According to HSEsol+SOC, TiNbVBi [I4/mmm] has a calculated bandgap energy of 0.0 eV.
When SiC (hexagonal, P63mc) is measured, the band gap is 3.26 eV. At the DD-r2SCANH level, 27R-SiC [R3m] shows a calculated bandgap energy of 3.3 eV.